Simulation summary

Compound  Case  Functional  Remark  Transition-state energy relative to that on the clean surface, both referenced to the gas phase [eV]
reaction MoO2(acac)2* → MoO2(CH3C(O)CC(CH3)O)(acac)* + H* on Mo(110) precovered with 24.0 B per nm²  1.75 nm² cell, acac: acetylacetonate  rev-vdW-DF2  this method missed its lab check on clean surfaces' barriers; the barrier may be too high, as the path starts above the reactants' lowest state; the search may have missed a lower arrangement of the layer; it binds differently on the clean surface  4.23
reaction Ir(MeCp)(cod)* + O* → Ir(cyclo[C(CH2)CHCHCHCH])(cod)* + OH* on Ir(211) precovered with 7.7 O per nm²  1.82 nm² cell, cod: 1,5-cyclooctadiene  optB88-vdW//rev-vdW-DF2  the same calculation in rev-vdW-DF2 missed its lab check on clean surfaces' barriers; it binds differently on the clean surface; the clean surface's cell may differ in width  2.54
the reaction Ru(cymene)(chd)* + O* → Ru(cyclo[CH2CHCHCHCHCH])(cymene)* + OH* on Ru(10-15) precovered with 5.9 O per nm²  1.69 nm² cell, chd: 1,3-cyclohexadiene, cymene: p-cymene  r2SCAN+rVV10//rev-vdW-DF2  the same calculation in rev-vdW-DF2 missed its lab check on clean surfaces' barriers; the barrier may be far too high, as the path may not begin at the reactant's lowest pose; the layer rearranges into a higher form than its reference, and a lower one may exist; the search may have missed a lower arrangement of the layer; the clean surface's cell may differ in width  3.55
the reaction Rh(C2H4)2(acac)* → Rh(C2H4)(acac)* + C2H4* on Rh(211) precovered with 7.9 O per nm²  1.78 nm² cell, acac: acetylacetonate  r2SCAN+rVV10//rev-vdW-DF2  the same calculation in rev-vdW-DF2 missed its lab check on clean surfaces' barriers; the surface itself rearranges; DFT didn't follow the whole path; the slab's lower magnetic state isn't used; it binds differently on the clean surface  1.92